Calculated properties

C11H13N5O6 [P-1, no. 2] / r2SCAN+rVV10 shifted to the HSE06 gap / energy at which direct absorption first reaches 1 per micrometre 3.18 eV / computed onset energy in excess of the band gap E_g 0.02 eV / energy at which direct absorption first reaches 10 per micrometre 4.20 eV / direct optical absorption coefficient α at λ = 589 nm 0.00 per μm / theoretical maximum power conversion efficiency of a 0.5 μm thick solar cell from direct absorption 2.4 %
FeHCl4 [P21/m, no. 11] / r2SCAN+U+rVV10 shifted to the HSE06 gap / energy at which direct absorption first reaches 1 per micrometre 3.33 eV / computed onset energy in excess of the band gap E_g 0.06 eV / energy at which direct absorption first reaches 10 per micrometre 3.56 eV / direct optical absorption coefficient α at λ = 589 nm 0.00 per μm / theoretical maximum power conversion efficiency of a 0.5 μm thick solar cell from direct absorption 2.1 %
KRhGeO4 [Imma, no. 74] / r2SCAN shifted to the HSE06 gap / energy at which direct absorption first reaches 1 per micrometre 3.27 eV / computed onset energy in excess of the band gap E_g 0.11 eV / energy at which direct absorption first reaches 10 per micrometre 3.70 eV / direct optical absorption coefficient α at λ = 589 nm 0.00 per μm / theoretical maximum power conversion efficiency of a 0.5 μm thick solar cell from direct absorption 2.3 %
SrCa2ZnO4 [Cmcm, no. 63] / r2SCAN shifted to the HSE06 gap / energy at which direct absorption first reaches 1 per micrometre 4.66 eV / computed onset energy in excess of the band gap E_g 0.03 eV / energy at which direct absorption first reaches 10 per micrometre 5.58 eV / direct optical absorption coefficient α at λ = 589 nm 0.00 per μm / theoretical maximum power conversion efficiency of a 0.5 μm thick solar cell from direct absorption 0.0 %
LiGa2SbO6 [C2/c, no. 15] / r2SCAN shifted to the HSE06 gap / energy at which direct absorption first reaches 1 per micrometre 3.98 eV / computed onset energy in excess of the band gap E_g 0.14 eV / energy at which direct absorption first reaches 10 per micrometre 5.08 eV / direct optical absorption coefficient α at λ = 589 nm 0.00 per μm / theoretical maximum power conversion efficiency of a 0.5 μm thick solar cell from direct absorption 0.1 %
LaAg2InF8 [P2/m] / r2SCAN shifted to the HSE06 gap / energy at which direct absorption first reaches 1 per micrometre 4.46 eV / computed onset energy in excess of the band gap E_g 0.77 eV / energy at which direct absorption first reaches 10 per micrometre 6.97 eV / direct optical absorption coefficient α at λ = 589 nm 0.00 per μm / theoretical maximum power conversion efficiency of a 0.5 μm thick solar cell from direct absorption 0.0 %
CaMgMnF6 [P-31c, no. 163] / r2SCAN+U shifted to the HSE06 gap / energy at which direct absorption first reaches 1 per micrometre 7.50 eV / computed onset energy in excess of the band gap E_g 1.43 eV / energy at which direct absorption first reaches 10 per micrometre 8.82 eV / direct optical absorption coefficient α at λ = 589 nm 0.00 per μm / theoretical maximum power conversion efficiency of a 0.5 μm thick solar cell from direct absorption 0.0 %
Ba2CuSn2F14 [C2/c, no. 15] / r2SCAN shifted to the HSE06 gap / energy at which direct absorption first reaches 1 per micrometre 7.02 eV / computed onset energy in excess of the band gap E_g 1.75 eV / energy at which direct absorption first reaches 10 per micrometre 7.76 eV / direct optical absorption coefficient α at λ = 589 nm 0.00 per μm / theoretical maximum power conversion efficiency of a 0.5 μm thick solar cell from direct absorption 0.0 %
Cs2SBr4 [I4/mmm, no. 139] / r2SCAN+rVV10 shifted to the HSE06 gap / energy at which direct absorption first reaches 1 per micrometre 3.78 eV / computed onset energy in excess of the band gap E_g 0.81 eV / energy at which direct absorption first reaches 10 per micrometre 3.83 eV / direct optical absorption coefficient α at λ = 589 nm 0.00 per μm / theoretical maximum power conversion efficiency of a 0.5 μm thick solar cell from direct absorption 0.9 %
C9H12ClN3O3Zn [P-1] / r2SCAN+rVV10 shifted to the HSE06 gap / energy at which direct absorption first reaches 1 per micrometre 3.45 eV / computed onset energy in excess of the band gap E_g 0.25 eV / energy at which direct absorption first reaches 10 per micrometre 3.55 eV / direct optical absorption coefficient α at λ = 589 nm 0.00 per μm / theoretical maximum power conversion efficiency of a 0.5 μm thick solar cell from direct absorption 1.7 %
Bi3NbO7 [P-1, no. 2] / r2SCAN shifted to the HSE06 gap with spin–orbit coupling / energy at which direct absorption first reaches 1 per micrometre 3.49 eV / computed onset energy in excess of the band gap E_g 0.24 eV / energy at which direct absorption first reaches 10 per micrometre 3.81 eV / direct optical absorption coefficient α at λ = 589 nm 0.00 per μm / theoretical maximum power conversion efficiency of a 0.5 μm thick solar cell from direct absorption 1.3 %
C5H16CrN2O4 [P-1, no. 2] / r2SCAN+rVV10 shifted to the HSE06 gap / energy at which direct absorption first reaches 1 per micrometre 4.73 eV / computed onset energy in excess of the band gap E_g 0.04 eV / energy at which direct absorption first reaches 10 per micrometre 4.74 eV / direct optical absorption coefficient α at λ = 589 nm 0.00 per μm / theoretical maximum power conversion efficiency of a 0.5 μm thick solar cell from direct absorption 0.0 %
SrCaI2Br2 [C2/m] / r2SCAN+rVV10 shifted to the HSE06 gap / energy at which direct absorption first reaches 1 per micrometre 5.20 eV / computed onset energy in excess of the band gap E_g 0.29 eV / energy at which direct absorption first reaches 10 per micrometre 5.56 eV / direct optical absorption coefficient α at λ = 589 nm 0.00 per μm / theoretical maximum power conversion efficiency of a 0.5 μm thick solar cell from direct absorption 0.0 %
C6H16N6NiS2 [P-1, no. 2] / r2SCAN+rVV10 shifted to the HSE06 gap / energy at which direct absorption first reaches 1 per micrometre 3.62 eV / computed onset energy in excess of the band gap E_g 0.17 eV / energy at which direct absorption first reaches 10 per micrometre 5.25 eV / direct optical absorption coefficient α at λ = 589 nm 0.00 per μm / theoretical maximum power conversion efficiency of a 0.5 μm thick solar cell from direct absorption 0.7 %
CsLiTlBr3 [P21/m, no. 11] / r2SCAN+rVV10 shifted to the HSE06 gap / energy at which direct absorption first reaches 1 per micrometre 4.65 eV / computed onset energy in excess of the band gap E_g 0.24 eV / energy at which direct absorption first reaches 10 per micrometre 4.98 eV / direct optical absorption coefficient α at λ = 589 nm 0.00 per μm / theoretical maximum power conversion efficiency of a 0.5 μm thick solar cell from direct absorption 0.0 %
ordered Cs0.5Rb0.5CuF4 [I-4, no. 82] / r2SCAN shifted to the HSE06 gap / energy at which direct absorption first reaches 1 per micrometre 4.06 eV / computed onset energy in excess of the band gap E_g 0.13 eV / energy at which direct absorption first reaches 10 per micrometre 4.82 eV / direct optical absorption coefficient α at λ = 589 nm 0.00 per μm / theoretical maximum power conversion efficiency of a 0.5 μm thick solar cell from direct absorption 0.0 %